AgSn2Bi (Cmcm), (001) surface, 4.3 Å film / PET-OMat-S (machine-learned potential) / surface energy σ: 0.38 J m⁻²
AuCu$_{3}$Pd$_{4}$ (P4/mmm), $\mathrm{Zn_{Cu}}$ defect (site 2 of 3), 1 out of 12 / MACE-MPA-0 (machine-learned potential) / energy of substitution: -1.15 eV
HfTiB4 (I-4m2), Ag substituting for Ti, 1 in 9 / r²SCAN+rVV10+SOC (remark: doubtful) / energy of substitution: 6.84 eV
Bi$_{4}$CaY$_{3}$ (P2/c) / optB88-vdW / density of states within about 0.4 eV of the Fermi energy: 0.437 states/eV per atom
trirutile-type NiO$_{6}$Ta$_{2}$, $\mathrm{Cr_{Ni}}$ defect, 1 out of 4 / EV93 (remark: doubtful: the moment doesn't fit the electron count, so bands are partly filled on this k-mesh) / theoretical maximum bandgap in the neighbourhood of the Fermi energy: 1.192 eV / theoretical highest occupied to lowest unoccupied eigenvalue gap: 0.000 eV
HfPdTaTi (P4mm), (110) facet, thickness t = 4.6 Å / PBEsol / surface energy σ: 2.05 J m⁻²
Y4N2STeSe (Cm) / r2SCAN / crystal density: 4.946 g cm⁻³ / mean NN distance: 2.412 Å / a-axis lattice constant: 13.55 Å / unit cell dimension b: 3.968 Å / unit-cell edge length c: 10.29 Å / β (conventional cell): 131.0 °
Sn5Ge5Si2 (P3m1), As substituting for Ge (site 1 of 5), 1 in 15 / r²SCAN+D3(BJ)-ATM (remark: doubtful: it includes the strain energy of another functional's geometry) / energy of substitution: 0.23 eV
Pd$_{5}$Pt (P-6m2), (11-20) facet, thickness t = 6.8 Å / PBEsol / work function φ: 4.89 eV
CHf$_{3}$N$_{2}$Nb (I4mm) / PBEsol / density of states within about 0.4 eV of the Fermi energy: 0.412 states/eV per atom
GeSc$_{5}$Se$_{5}$ (C2/m) / SG4 / density of states within about 0.4 eV of the Fermi energy: 0.246 states/eV per atom
Mg2Au4Sn (C2/m), Ga substituting for Au (next to 8 Au and 6 Mg), 1 in 24 / PET-OMAD-S (machine-learned potential) / energy of substitution: -0.22 eV
ordered LaBiO$_{2}$I$_{0.5}$Br$_{1.5}$ (I4mm) / rev-vdW-DF2 / theoretical band gap: 1.93 eV
Hf$_{2}$Te$_{6}$Ti (R-3), neutral $\mathrm{Hf_{Ti}}$ defect, 36-atom supercell, referenced to the pure elements / rVV10 / formation energy E$_{f}$: -0.38 eV
CoFCl (P21/m), sheet, 1 layer / r2SCAN / conduction band minimum below the vacuum level: 5.05 eV
IrNiO$_{4}$ (I4$_{1}$md), (110) facet, thickness t = 6.6 Å / PBEsol+DMFT / theoretical band gap: 0.00 eV
SrPt2InSb (P21/m) / PET-OMat-S (machine-learned potential) / minimum optical phonon frequency ω$_{min}$ at the Γ point (imaginary modes negative): 30.98 1/cm
Ga$_{5}$Sr (P6/mmm), (11-20) facet, thickness t = 4.6 Å / HSE06 / theoretical band gap: 0.00 eV
Mg4Au3Bi (R-3m), neutral Au vacancy (7-fold site), 32-atom cell, from the pure elements / vdW-DF2 (remark: doubtful: it includes the strain energy of another functional's geometry) / formation energy E$_{f}$: 0.66 eV
Al$_{3}$Ta$_{5}$ (Cmmm), $\mathrm{Si_{Al}}$ defect (next to 4 Al and 8 Ta), 1 out of 12 / r²SCAN+rVV10 / density of states within about 0.4 eV of the Fermi energy: 0.516 states/eV per atom
BaFeNiO$_{8}$P$_{2}$ (R3) / GAM / magnetization M: 0.46 Bohr magnetons per atom
CaCuGe$_{2}$SiSr (Fmmm), neutral $\mathrm{Vac_{Sr}}$ defect, 24-atom supercell / v2-sregTM / density of states within about 0.4 eV of the Fermi energy: 0.323 states/eV per atom
Hf$_{2}$Se$_{8}$VZr (P2/m) / r2SCAN / density of states within about 0.4 eV of the Fermi energy: 0.266 states/eV per atom / near-E$_{F}$ spin polarization: 59.46 % / maximum site-projected spin moment: 1.509 μB
ordered Sn$_{0.25}$Si$_{0.75}$Se$_{2}$ (C2) / LDA (remark: doubtful: it includes the strain energy of another functional's geometry) / E$_{f}$: -0.33 eV atom⁻¹
InLa$_{8}$Mg$_{2}$ (C2/m), (001) facet, thickness t = 15.2 Å / r2SCAN / mean NN distance: 3.359 Å / film thickness measured between the outermost atomic centers: 13.64 Å / minimum nearest-neighbour distance: 3.241 Å
Cr$_{5}$N$_{4}$Nb$_{3}$ (P4mm), vanadium at the Cr position (site 2 of 5), 1 out of 20 / PBEsol (remark: doubtful) / density of states within about 0.4 eV of the Fermi energy: 0.433 states/eV per atom / near-E$_{F}$ spin polarization: 5.12 % / cell spin magnetic moment: 6.687 μB / maximum site-projected spin moment: 1.961 μB
Ag$_{2}$Au$_{2}$Mg$_{3}$ (R-3m) / MACE-MPA-0 (machine-learned potential) / minimum optical phonon frequency ω$_{min}$ at the Γ point (imaginary modes negative): 49.05 1/cm
BaBr$_{2}$H (P2/m), neutral $\mathrm{Vac_{Br}}$ defect (14-fold site), 32-atom supercell, referenced to the pure elements / PBEsol / formation energy E$_{f}$: 4.09 eV
Fe$_{3}$Mn (I4/mmm) / PBEsol (remark: doubtful; without LO-TO splitting) / highest phonon wavenumber at q = 0 (without LO–TO splitting): 262 1/cm
Au$_{3}$Cu$_{2}$Pd$_{3}$ (Immm) / PBEsol / E$_{f}$: -0.12 eV atom⁻¹
AsCdPSn (P1), $\mathrm{Se_{P}}$ defect, 1 out of 10 / r²SCAN+SOC (remark: doubtful: it includes the strain energy of another functional's geometry) / energy of substitution: 0.03 eV
Al$_{8}$PdTi$_{2}$ (P4/mmm), neutral $\mathrm{Vac_{Al}}$ defect (site 1 of 3), 44-atom supercell / rev-vdW-DF2 / density of states within about 0.4 eV of the Fermi energy: 0.480 states/eV per atom